Simulation summary

## hexagonal WMoSe$_2$Te$_2$ in P$\bar{6}$m2, No. 187
TASK results
hole conductivity effective mass (directional harmonic mean): 1.004 m0

## rhombohedral LiSbO$_3$ (lithium antimonate) in R$\bar{3}$, No. 148, on the lattice of LiBiO3
r2SCAN+D4 results
hole conductivity effective mass (directional harmonic mean): 3.613 m0

## monoclinic Sr$_2$HfPbO$_6$ in C2/m, No. 12
PBE results
remark: doubtful
hole conductivity effective mass (directional harmonic mean): 2.237 m0

## alpha-sodium disulfide in P$\bar{6}$2m, No. 189, +3% uniaxial strain along [11-20]
PBEsol results
hole conductivity effective mass (directional harmonic mean): 0.964 m0
E$_{strained}$ − E$_{unstrained}$: 2.291 meV/atom
axial stress under uniaxial loading (tensile positive): 1.319 GPa

## rhombohedral La$_2$AlGaO$_6$ in R$\bar{3}$, No. 148, at 15 GPa
PBE results
remark: doubtful
hole conductivity effective mass (directional harmonic mean): 1.237 m0

## monoclinic ordered W$_{0.25}$Mo$_{0.75}$O$_3$ in Pm, No. 6, -0.75% uniaxial strain along [100]
rVV10 results
hole conductivity effective mass (directional harmonic mean): 1.761 m0
E$_{strained}$ − E$_{unstrained}$: 0.366 meV/atom
axial stress under uniaxial loading (tensile positive): -1.240 GPa

## 21R-silicon carbide
rSCAN results
hole conductivity effective mass (directional harmonic mean): 0.600 m0
expt.: SiC (α, hexagonal, P63mc): hole mass 1 m_e

## triclinic La$_3$Y$_3$TaNbO$_{14}$ in P1, No. 1, +0.8% biaxial strain in the (001) plane
PBEsol results
hole conductivity effective mass (directional harmonic mean): 1.948 m0
E$_{strained}$ − E$_{unstrained}$: 1.153 meV/atom
mean in-plane stress σ$_∥$ (positive = tensile): 1.850 GPa

## Sc$_2$SeTe$_2$, atomically thin sheet, +2% uniaxial strain in its plane, at right angles to a shortest lattice vector
PBE results
hole conductivity effective mass (directional harmonic mean): 0.193 m0
E$_{strained}$ − E$_{unstrained}$: 2.079 meV/atom
uniaxial stress as force per unit width (positive for tension): 1.327 N/m

## MgZnO2 in P4/mmm, -1% uniaxial strain along [100]
LDA (VWN) results
remark: doubtful
hole conductivity effective mass (directional harmonic mean): 0.732 m0

## cubic Rb$_2$PtI$_6$ (rubidium hexaiodoplatinate) in Fm$\bar{3}$m, No. 225
PBEsol results
remark: doubtful: the gap is so narrow that the bands may be inverted
hole conductivity effective mass (directional harmonic mean): 0.728 m0

## monoclinic CuCrO$_2$ (cuprous chromite) in C2/m, No. 12, +1% biaxial strain in the (001) plane
PBEsol+U results
remark: doubtful
hole conductivity effective mass (directional harmonic mean): 1.881 m0

## trigonal MgZn$_3$S$_2$Se$_2$ in P3m1, No. 156, +2% uniaxial strain along [1-100]
PBEsol results
hole conductivity effective mass (directional harmonic mean): 0.408 m0
E$_{strained}$ − E$_{unstrained}$: 1.866 meV/atom
axial stress under uniaxial loading (tensile positive): 1.458 GPa

## orthorhombic Pb$_2$GaNbO$_6$ in Amm2, No. 38
PBEsol results
hole conductivity effective mass (directional harmonic mean): 0.542 m0
Voigt–Reuss–Hill shear modulus: 44.78 GPa
Young's modulus (Voigt–Reuss–Hill average): 120.2 GPa

## open-framework silicon (Si24), -2.4% uniaxial strain along [010]
PBE results
hole conductivity effective mass (directional harmonic mean): 0.293 m0
E$_{strained}$ − E$_{unstrained}$: 7.029 meV/atom
axial stress under uniaxial loading (tensile positive): -4.225 GPa
expt.: unstrained Si (phase not stated): hole mass 0.16 m_e (lowest hole mass)

## orthorhombic dicalcium silicide, -2% uniaxial strain along [010]
LDA (VWN) results
remark: doubtful: the gap is so narrow that the bands may be inverted
hole conductivity effective mass (directional harmonic mean): 0.436 m0

## orthorhombic PbZrO$_3$ (lead zirconate) in Amm2, No. 38, +0.8% biaxial strain in the (010) plane
LDA results
hole conductivity effective mass (directional harmonic mean): 0.562 m0
E$_{strained}$ − E$_{unstrained}$: 1.272 meV/atom
mean in-plane stress σ$_∥$ (positive = tensile): 1.792 GPa

## orthorhombic CsRbAg$_4$I$_6$ in Amm2, No. 38
PBEsol results
hole conductivity effective mass (directional harmonic mean): 0.688 m0

## rhombohedral Cd$_2$Mg$_2$ZnTe$_5$ in R3m, No. 160
PBEsol results
hole conductivity effective mass (directional harmonic mean): 0.244 m0

## orthorhombic ordered Sn$_{0.5}$Ge$_{0.5}$S in Pmn2$_1$, No. 31
rev-vdW-DF2 results
hole conductivity effective mass (directional harmonic mean): 0.319 m0

## tetragonal K$_3$SbNb$_2$O$_9$ in P4/mmm, No. 123
LDA results
hole conductivity effective mass (directional harmonic mean): 1.401 m0

## hexagonal Na$_6$ZnS$_4$ in P6$_3$mc, No. 186
r2SCAN+D3(BJ) results
hole conductivity effective mass (directional harmonic mean): 0.812 m0

## LaScF6 in P-3m1
WC results
remark: doubtful
hole conductivity effective mass (directional harmonic mean): 1.601 m0

## rhombohedral Li$_2$GeMoO$_6$ in R$\bar{3}$, No. 148
LDA results
hole conductivity effective mass (directional harmonic mean): 1.914 m0